First-principles data

Calculations on HfTi4VN6 (space group P4/mmm) with DFT (r2SCAN) yield a formation energy of -1.78 eV per atom.